Zn4MoO5 (P4_2/mmc, #131), temperature: 300
functional: Boltzmann equation in r2SCAN+U
remark: without scattering by spins
κl,avg at T = 300 K from r²SCAN+U: 22.5 W/m·K
lattice thermal conductivity along the least conductive direction at 300 K (BTE, r2SCAN+U): 19.77 W/m·K
lattice thermal conductivity anisotropy κ_max/κ_min at 300 K (r2SCAN+U, BTE): 1.21